RbTl2NpCl6 (R3) by r²SCAN+rVV10 shifted to the HSE06 gap → direct absorption onset at α = 1 μm⁻¹ 4.53 eV, theoretical absorption onset energy minus bandgap 0.87 eV, direct absorption onset at α = 10 μm⁻¹ 5.11 eV, α_dir(589 nm) 0.00 per μm, photovoltaic efficiency limit of a 0.5 μm film from direct optical transitions 0.1 %